DFT results

Q: What does ωB97M-V//ωB97X-D3(BJ) give for the gas-phase dissociative electron attachment e⁻ + SeMe(iPr) → Se(iPr)⁻ + CH3 (remark: not checked against measurements)?
A: The thermochemical threshold energy at 0 K is 0.81 eV.

Q: What does B3LYP-D4/C-PCM give for the aqueous cleavage of the Si-H bond of SiH(SiH3)2-H (a cluster model of silicon) by HF with HCl (direct mechanism with no adduct intermediate, 3 additional explicit waters, preformed etchant complex at 1 mol/L) (remark: this method missed its lab check)?
A: The Gibbs energy rise at 25 °C (between the two points that set ωB97M-V's barrier) is 108.9 kJ/mol.

Task: estimate the ωB97M-V//ωB97X-D3(BJ) result for the gas-phase dissociation ZnH(tBu)⁺ → Zn(tBu)⁺ + H (remark: not checked against measurements).
Answer: dissociation energy at 0 K 1.84 eV

Q: What does HISS give for interstitial Mg in diamond cubic Si in Fd-3m (net spin 1 μB at charge +1 and 0 μB at charge 0) (remark: depends on the cell's size; such values missed their lab check)?
A: The relaxation energy (charge +1, from the geometry of charge 0) is 0.00 eV, the Huang Rhys factor (charge +1, from the geometry of charge 0) is 0.09, the effective phonon energy (charge +1, along the +1/0 configuration coordinate) is 35 meV, the relaxation energy (charge 0, from the geometry of charge +1) is 0.00 eV, the Huang Rhys factor (charge 0, from the geometry of charge +1) is 0.094 and the effective phonon energy (charge 0, along the +1/0 configuration coordinate) is 34 meV.

Task: estimate the scalar-relativistic Hartree-Fock result for the K–Pd pair (neutral atoms, isolated) (head-on approach along the lowest potential curve found, at the stated c.m. energy) (remark: not checked against measurements).
Answer: distance of closest approach (at 1 eV) 2.174 Å, distance of closest approach (at 3 eV) 1.891 Å, distance of closest approach (at 10 eV) 1.587 Å, distance of closest approach (at 30 eV) 1.326 Å, distance of closest approach (at 100 eV) 1.041 Å and distance of closest approach (at 300 eV) 0.809 Å

Task: estimate the rev-vdW-DF2 result for Rh(cod) adsorbed on Rh(111) (cod: 1,5-cyclooctadiene).
Answer: shortest bond from adsorbate Rh to surface Rh 2.56 Å, longest Rh-C bond length within the adsorbate 2.18 Å and longest C-C bond length within the adsorbate 1.54 Å

Task: estimate the r2SCAN result for an O atom (bonded to 2 Ga and 1 Zn at 1.83 to 1.99 Å) in amorphous InGaZnO4 quenched at 3 K/ps (quenched sample no. 3, free of defects) (remark: such values missed their lab check; a learned potential made the glass).
Answer: quadrupole coupling C_Q of ¹⁷O 3.91 MHz and field-gradient asymmetry η 0.29

Task: estimate the rev-vdW-DF2 result for IrCl(CO) dissociation into IrCl and CO on the Si-terminated (011) surface of IrSi (lattice axes b < a < c) (remark: this method missed its lab check).
Answer: activation barrier from the adsorbed reactant 1.10 eV